DFT results

[DFT (r2SCAN)] hexagonal BaYGe4N7 (space group P63mc, No. 186), at 300 K: phonon frequency below which 50% of the heat is carried = 60 cm-1, phonon frequency below which 90% of the heat is carried = 200 cm-1
[DFT (r2SCAN)] tetragonal Sm2O2Te (space group I4/mmm, No. 139), at 600 K: phonon frequency below which 50% of the heat is carried = 81 cm-1, phonon frequency below which 90% of the heat is carried = 412 cm-1
[DFT (r2SCAN)] trigonal Ba2H3Br (space group P-3m1, No. 164), at 300 K: phonon frequency below which 50% of the heat is carried = 57 cm-1, phonon frequency below which 90% of the heat is carried = 95 cm-1
[r2SCAN+rVV10] monoclinic Ba2AlGeP (space group P21/m, No. 11), at 300 K: phonon frequency below which 50% of the heat is carried = 36 cm-1, phonon frequency below which 90% of the heat is carried = 103 cm-1
[DFT (r2SCAN)] monoclinic La2GeS5 (space group P21/c, No. 14), at 300 K: phonon frequency below which 50% of the heat is carried = 35 cm-1, phonon frequency below which 90% of the heat is carried = 85 cm-1
[r2SCAN+rVV10] trigonal HgGeTe (space group P3m1, No. 156), at 300 K: phonon frequency below which 50% of the heat is carried = 31 cm-1, phonon frequency below which 90% of the heat is carried = 127 cm-1
[DFT (r2SCAN)] tetragonal YC2 (space group I4/mmm), at 600 K: phonon frequency below which 50% of the heat is carried = 103 cm-1, phonon frequency below which 90% of the heat is carried = 152 cm-1
[DFT (r2SCAN)] Ba2CuO2Se (space group P4/mmm), at 300 K: phonon frequency below which 50% of the heat is carried = 70 cm-1, phonon frequency below which 90% of the heat is carried = 196 cm-1
[r2SCAN+U] monoclinic Ca6Ni5O15 (space group P21, No. 4), at 300 K: phonon frequency below which 50% of the heat is carried = 61 cm-1, phonon frequency below which 90% of the heat is carried = 156 cm-1
[r2SCAN+rVV10] triclinic MnGa2Te3S (space group P1, No. 1), at 600 K: phonon frequency below which 50% of the heat is carried = 31 cm-1, phonon frequency below which 90% of the heat is carried = 62 cm-1
[DFT (r2SCAN)] double perovskite La2MgZrO6, at 600 K: phonon frequency below which 50% of the heat is carried = 50 cm-1, phonon frequency below which 90% of the heat is carried = 204 cm-1
[DFT (r2SCAN)] Na2CeCdO4 (space group P2/m), at 300 K: phonon frequency below which 50% of the heat is carried = 61 cm-1, phonon frequency below which 90% of the heat is carried = 193 cm-1
[DFT (r2SCAN)] monoclinic Ca2HfZrN4 (space group P2/m, No. 10), at 300 K: phonon frequency below which 50% of the heat is carried = 98 cm-1, phonon frequency below which 90% of the heat is carried = 304 cm-1
[DFT (r2SCAN)] tetragonal As2O5, at 600 K: phonon frequency below which 50% of the heat is carried = 87 cm-1, phonon frequency below which 90% of the heat is carried = 256 cm-1
[r2SCAN+rVV10] orthorhombic K2AgBi (space group Cmcm, No. 63), at 300 K: phonon frequency below which 50% of the heat is carried = 22 cm-1, phonon frequency below which 90% of the heat is carried = 87 cm-1
[r2SCAN+rVV10] RbAs (space group P212121), at 300 K: phonon frequency below which 50% of the heat is carried = 26 cm-1, phonon frequency below which 90% of the heat is carried = 81 cm-1
[r2SCAN+U] tetragonal CrSnIrO6 (space group P42nm, No. 102), at 300 K: phonon frequency below which 50% of the heat is carried = 79 cm-1, phonon frequency below which 90% of the heat is carried = 159 cm-1
[DFT (r2SCAN)] orthorhombic Pr2SnS5 (space group Pbam, No. 55), at 600 K: phonon frequency below which 50% of the heat is carried = 66 cm-1, phonon frequency below which 90% of the heat is carried = 157 cm-1
[DFT (r2SCAN)] orthorhombic CdBe2Se3 (space group Fdd2, No. 43), at 600 K: phonon frequency below which 50% of the heat is carried = 33 cm-1, phonon frequency below which 90% of the heat is carried = 118 cm-1
[DFT (r2SCAN)] tetragonal Ta2Co (space group I4/mcm, No. 140), at 600 K: phonon frequency below which 50% of the heat is carried = 76 cm-1, phonon frequency below which 90% of the heat is carried = 261 cm-1
[DFT (r2SCAN)] cubic Cd3ZnS4 (space group P-43m, No. 215), at 300 K: phonon frequency below which 50% of the heat is carried = 37 cm-1, phonon frequency below which 90% of the heat is carried = 76 cm-1
[r2SCAN+rVV10] tetragonal SeO2 (space group P42/mbc, No. 135), at 300 K: phonon frequency below which 50% of the heat is carried = 54 cm-1, phonon frequency below which 90% of the heat is carried = 532 cm-1
[r2SCAN+U] SrLaMnTaO6 (space group Pc), at 300 K: phonon frequency below which 50% of the heat is carried = 48 cm-1, phonon frequency below which 90% of the heat is carried = 148 cm-1
[DFT (r2SCAN)] davidlloydite (Zn3(AsO4)2·4H2O), at 300 K: phonon frequency below which 50% of the heat is carried = 49 cm-1, phonon frequency below which 90% of the heat is carried = 113 cm-1